DFT results

harmonic transition-state theory on rev-vdW-DF2 run on reaction Ru(dmbd)(CO)* → Ru(CO)* + dmbd* on Ru(0001), dmbd: 2,3-dimethylbutadiene (remark: this method missed its lab check on barriers; no saddle, as the path falls straight to the products) finished: log10(k_f/s⁻¹) at 200 °C = 5.8, log10(k_f/s⁻¹) at 300 °C = 6.9, log10(k_f/s⁻¹) at 400 °C = 7.7, log10 of the reverse rate coefficient in s⁻¹ per surface site at 300 °C, for unit coverages of the reacting species = 7.3
harmonic transition-state theory on optB88-vdW//rev-vdW-DF2 run on CCHCHCCCHCC* → CCHCHCCCHC* + C* on Ir(211) (remark: the same calculation in rev-vdW-DF2 missed its lab check on barriers) finished: log10(k_f/s⁻¹) at 200 °C = -0.5, log10(k_f/s⁻¹) at 300 °C = 2.0, log10(k_f/s⁻¹) at 400 °C = 3.7, log10 of the reverse rate coefficient in s⁻¹ per surface site at 300 °C, for unit coverages of the reacting species = 1.4
harmonic transition-state theory on r2SCAN+rVV10//rev-vdW-DF2 run on Langmuir–Hinshelwood step N2H4* + F* → NH2NH* + HF* on the (110) surface of Mo precovered with 10.7 F per nm², periodic surface cell of 1.12 square nanometres (remark: the same calculation in rev-vdW-DF2 missed its lab check on clean surfaces' barriers; the layer rearranges into a higher form than its reference, and a lower one may exist; the layer has a lower arrangement that the search missed) finished: log10(k_f/s⁻¹) at 200 °C, per site at unit coverages = 1.4, log10(k_f/s⁻¹) at 300 °C, per site at unit coverages = 3.4, log10(k_f/s⁻¹) at 400 °C, per site at unit coverages = 4.8
harmonic transition-state theory on optB88-vdW//rev-vdW-DF2 run on CH3CH(a) → CH3C(a) + H(a) on the Rh(211) facet (remark: the same calculation in rev-vdW-DF2 missed its lab check on barriers) finished: log10(k_f/s⁻¹) at 200 °C = 10.4, log10(k_f/s⁻¹) at 300 °C = 10.8, log10(k_f/s⁻¹) at 400 °C = 11.1, log10 of the reverse rate coefficient in s⁻¹ per surface site at 300 °C, for unit coverages of the reacting species = 5.8